Computed values

B2BaBe2F2O6Zn [P-3] by r²SCAN => position of the strongest Raman peak 233 cm^-1, strongest Raman peak area as % of total spectral area 28, Raman efficiency of the strongest peak 11 ×10⁻⁹ per cm per sr, Raman efficiency (total) 40 ×10⁻⁹ per cm per sr, average electronic dielectric constant 2.89
Ca2SnS4 [Pnma] by r2SCAN+rVV10 and r2SCAN => position of the strongest Raman peak 350 cm^-1, strongest Raman peak area as % of total spectral area 47, Raman efficiency of the strongest peak 940 ×10⁻⁹ per cm per sr, Raman efficiency (total) 2000 ×10⁻⁹ per cm per sr, average electronic dielectric constant 4.40
Mg2SSe [I-42d] by r²SCAN => position of the strongest Raman peak 298 cm^-1, strongest Raman peak area as % of total spectral area 45, Raman efficiency of the strongest peak 26 ×10⁻⁹ per cm per sr, Raman efficiency (total) 58 ×10⁻⁹ per cm per sr, average electronic dielectric constant 4.02
Ga4O8Sn [C2/m] by r²SCAN => position of the strongest Raman peak 323 cm^-1, strongest Raman peak area as % of total spectral area 19, Raman efficiency of the strongest peak 28 ×10⁻⁹ per cm per sr, Raman efficiency (total) 150 ×10⁻⁹ per cm per sr, average electronic dielectric constant 3.64
S2Si [P2_1/c] by r2SCAN+rVV10 and r2SCAN => position of the strongest Raman peak 407 cm^-1, strongest Raman peak area as % of total spectral area 38, Raman efficiency of the strongest peak 620 ×10⁻⁹ per cm per sr, Raman efficiency (total) 1600 ×10⁻⁹ per cm per sr, average electronic dielectric constant 4.36
Ba2O5Y2 [C2/m] by r²SCAN => position of the strongest Raman peak 202 cm^-1, strongest Raman peak area as % of total spectral area 34, Raman efficiency of the strongest peak 110 ×10⁻⁹ per cm per sr, Raman efficiency (total) 320 ×10⁻⁹ per cm per sr, average electronic dielectric constant 3.91
In2S3 [Cmc2_1] by r2SCAN+rVV10 and r2SCAN => position of the strongest Raman peak 106 cm^-1, strongest Raman peak area as % of total spectral area 24, Raman efficiency of the strongest peak 1000 ×10⁻⁹ per cm per sr, Raman efficiency (total) 4400 ×10⁻⁹ per cm per sr, average electronic dielectric constant 6.24 [experimental value: In2S3 (I41/amd): electronic permittivity 6.5]
corundum-type Mg4Ta2O9 [P-3c1] by r²SCAN => position of the strongest Raman peak 818 cm^-1, strongest Raman peak area as % of total spectral area 44, Raman efficiency of the strongest peak 120 ×10⁻⁹ per cm per sr, Raman efficiency (total) 270 ×10⁻⁹ per cm per sr, average electronic dielectric constant 3.59
F11LaZr2 [Ibam] by r²SCAN => position of the strongest Raman peak 602 cm^-1, strongest Raman peak area as % of total spectral area 38, Raman efficiency of the strongest peak 18 ×10⁻⁹ per cm per sr, Raman efficiency (total) 47 ×10⁻⁹ per cm per sr, average electronic dielectric constant 2.33
Ca2CrMgN4 [Pmn2_1] by r²SCAN => position of the strongest Raman peak 891 cm^-1, strongest Raman peak area as % of total spectral area 14, Raman efficiency of the strongest peak 230 ×10⁻⁹ per cm per sr, Raman efficiency (total) 1600 ×10⁻⁹ per cm per sr, average electronic dielectric constant 5.44
tetragonal FOY by r²SCAN => position of the strongest Raman peak 160 cm^-1, strongest Raman peak area as % of total spectral area 40, Raman efficiency of the strongest peak 80 ×10⁻⁹ per cm per sr, Raman efficiency (total) 200 ×10⁻⁹ per cm per sr, average electronic dielectric constant 3.21
ilmenite-type CuO3V [R-3] by r²SCAN => position of the strongest Raman peak 680 cm^-1, strongest Raman peak area as % of total spectral area 57, Raman efficiency of the strongest peak 180000 ×10⁻⁹ per cm per sr, Raman efficiency (total) 320000 ×10⁻⁹ per cm per sr, average electronic dielectric constant 17.60
orthorhombic P2Si [Pbam] by r2SCAN+rVV10 and r2SCAN => position of the strongest Raman peak 301 cm^-1, strongest Raman peak area as % of total spectral area 26, Raman efficiency of the strongest peak 4100 ×10⁻⁹ per cm per sr, Raman efficiency (total) 16000 ×10⁻⁹ per cm per sr, average electronic dielectric constant 8.62
K2O6S2 [P321] by r²SCAN => position of the strongest Raman peak 275 cm^-1, strongest Raman peak area as % of total spectral area 33, Raman efficiency of the strongest peak 89 ×10⁻⁹ per cm per sr, Raman efficiency (total) 270 ×10⁻⁹ per cm per sr, average electronic dielectric constant 2.19
F2OSn2 [C2/m] by r2SCAN+rVV10 and r2SCAN => position of the strongest Raman peak 208 cm^-1, strongest Raman peak area as % of total spectral area 22, Raman efficiency of the strongest peak 490 ×10⁻⁹ per cm per sr, Raman efficiency (total) 2200 ×10⁻⁹ per cm per sr, average electronic dielectric constant 4.52
CaF4Pd [I4/mcm] by r²SCAN => position of the strongest Raman peak 515 cm^-1, strongest Raman peak area as % of total spectral area 52, Raman efficiency of the strongest peak 190 ×10⁻⁹ per cm per sr, Raman efficiency (total) 370 ×10⁻⁹ per cm per sr, average electronic dielectric constant 2.76
RbPbPS4 [P212121] by r2SCAN+rVV10 and r2SCAN => position of the strongest Raman peak 421 cm^-1, strongest Raman peak area as % of total spectral area 21, Raman efficiency of the strongest peak 570 ×10⁻⁹ per cm per sr, Raman efficiency (total) 2800 ×10⁻⁹ per cm per sr, average electronic dielectric constant 4.90
B2Co3Ho [P6/mmm] by r²SCAN => position of the strongest Raman peak 563 cm^-1
Na(C2H5O2N)(NO3) [Cc] by r²SCAN => position of the strongest Raman peak 3065 cm^-1, strongest Raman peak area as % of total spectral area 12, Raman efficiency of the strongest peak 56 ×10⁻⁹ per cm per sr, Raman efficiency (total) 480 ×10⁻⁹ per cm per sr, average electronic dielectric constant 2.27
MoSeTe [R3m] by r2SCAN+rVV10 and r2SCAN => position of the strongest Raman peak 206 cm^-1, strongest Raman peak area as % of total spectral area 83, Raman efficiency of the strongest peak 8600 ×10⁻⁹ per cm per sr, Raman efficiency (total) 10000 ×10⁻⁹ per cm per sr, average electronic dielectric constant 14.58
Ag3P11 [Cm] by r²SCAN => position of the strongest Raman peak 390 cm^-1, strongest Raman peak area as % of total spectral area 15, Raman efficiency of the strongest peak 3800 ×10⁻⁹ per cm per sr, Raman efficiency (total) 25000 ×10⁻⁹ per cm per sr, average electronic dielectric constant 10.53
CuGaI4 [I-4] by r2SCAN+rVV10 and r2SCAN => position of the strongest Raman peak 142 cm^-1, strongest Raman peak area as % of total spectral area 51, Raman efficiency of the strongest peak 3200 ×10⁻⁹ per cm per sr, Raman efficiency (total) 6400 ×10⁻⁹ per cm per sr, average electronic dielectric constant 4.87
BeLiSb [P6_3mc] by r²SCAN => position of the strongest Raman peak 375 cm^-1, strongest Raman peak area as % of total spectral area 74, Raman efficiency of the strongest peak 2900 ×10⁻⁹ per cm per sr, Raman efficiency (total) 4000 ×10⁻⁹ per cm per sr, average electronic dielectric constant 11.73
CaLaO6SbSr [Pc] by r²SCAN => position of the strongest Raman peak 684 cm^-1, strongest Raman peak area as % of total spectral area 23, Raman efficiency of the strongest peak 73 ×10⁻⁹ per cm per sr, Raman efficiency (total) 320 ×10⁻⁹ per cm per sr, average electronic dielectric constant 3.81
K2O12P4Zn [Cc] by r²SCAN => position of the strongest Raman peak 1157 cm^-1, strongest Raman peak area as % of total spectral area 24, Raman efficiency of the strongest peak 38 ×10⁻⁹ per cm per sr, Raman efficiency (total) 160 ×10⁻⁹ per cm per sr, average electronic dielectric constant 2.44
Bi(TeO3)F [Pca21] by r²SCAN => position of the strongest Raman peak 56 cm^-1, strongest Raman peak area as % of total spectral area 29, Raman efficiency of the strongest peak 730 ×10⁻⁹ per cm per sr, Raman efficiency (total) 2600 ×10⁻⁹ per cm per sr, average electronic dielectric constant 4.60
AlGa3N4 [Pm] by r²SCAN => position of the strongest Raman peak 557 cm^-1, strongest Raman peak area as % of total spectral area 17, Raman efficiency of the strongest peak 25 ×10⁻⁹ per cm per sr, Raman efficiency (total) 150 ×10⁻⁹ per cm per sr, average electronic dielectric constant 5.07
In2Te5 [I4/m] by r2SCAN+rVV10 and r2SCAN => position of the strongest Raman peak 97 cm^-1, strongest Raman peak area as % of total spectral area 49, Raman efficiency of the strongest peak 42000 ×10⁻⁹ per cm per sr, Raman efficiency (total) 85000 ×10⁻⁹ per cm per sr, average electronic dielectric constant 12.40
Al6F21NaRb2 [C2] by r²SCAN => position of the strongest Raman peak 445 cm^-1, strongest Raman peak area as % of total spectral area 22, Raman efficiency of the strongest peak 3.1 ×10⁻⁹ per cm per sr, Raman efficiency (total) 14 ×10⁻⁹ per cm per sr, average electronic dielectric constant 1.87
c-N4Zr3 [I-43d] by r²SCAN => position of the strongest Raman peak 292 cm^-1, strongest Raman peak area as % of total spectral area 58, Raman efficiency of the strongest peak 4300 ×10⁻⁹ per cm per sr, Raman efficiency (total) 7400 ×10⁻⁹ per cm per sr, average electronic dielectric constant 11.24
half-Heusler HoNiSb by r²SCAN => position of the strongest Raman peak 177 cm^-1, strongest Raman peak area as % of total spectral area 81, Raman efficiency of the strongest peak 9100 ×10⁻⁹ per cm per sr, Raman efficiency (total) 11000 ×10⁻⁹ per cm per sr, average electronic dielectric constant 16.69
CdMg2S4Zn [I-42m] by r²SCAN => position of the strongest Raman peak 90 cm^-1, strongest Raman peak area as % of total spectral area 43, Raman efficiency of the strongest peak 87 ×10⁻⁹ per cm per sr, Raman efficiency (total) 210 ×10⁻⁹ per cm per sr, average electronic dielectric constant 4.54